| Crystal | Space group | System | Functional | Remark | Result |
|---|---|---|---|---|---|
| Hf2NbSe2Te4 | P3m1 | - | r²SCAN+rVV10 | - | computed VBM–CBM gap 0.00 eV |
| AlCa5Pb4 | P4/mmm | under an applied pressure of 1 GPa | DFT-PBEsol | - | density of electronic states g(E) within roughly 0.2 eV on either side of the Fermi level 0.384 states/eV per atom |
| ordered WSi1.5Ge0.5 | Amm2 | - | RPA@r²SCAN | - | E_form 0.10 eV atom⁻¹ |
| NbPt2S4Se2 | C2/m | under an applied pressure of 3 GPa | GFN1-xTB (tight binding) | - | density of electronic states g(E) within roughly 0.2 eV on either side of the Fermi level 0.739 states/eV per atom |
| NbV5 | P-3m1 | - | MACE-MPA-0 (machine-learned potential) | without LO-TO splitting | ω_max(Γ) 263 cm^-1 |
| AsGa5InP5 | P3m1 | - | DFT-HSE06 | - | computed VBM–CBM gap 1.31 eV |
| AuF6GaNa2 | C2/m | biaxially strained by -0.5% in the (100) plane | DFT-HSE06 | - | volume 14.7 A^3/atom |
| IrMnO4 | P2/m | +2% biaxial strain in (100), no Poisson relaxation | DFT (LDA) | - | density of electronic states g(E) within roughly 0.2 eV on either side of the Fermi level 0.492 states/eV per atom; spin polarization near the Fermi level 31.40 %; largest local magnetic moment (spin contribution) 2.745 Bohr magnetons |
| Cu2ZnSnS4 | Ama2 | - | DFT-PBEsol | - | density of electronic states g(E) within roughly 0.4 eV on either side of the Fermi level 0.301 states/eV per atom; relative energy E_rel (reference: I-4 ordering) 77.65 meV/atom |
| CrRh2Se4 | C2/m | ↑↑↓ | DFT-HSE06 | - | largest local magnetic moment (spin contribution) 3.366 Bohr magnetons |
| CoNiPtRu3 | P4mm | - | AM05 | - | computed VBM–CBM gap 0.00 eV |
| CuNOTh | P4/nmm | - | sX-LDA | - | computed VBM–CBM gap 1.18 eV |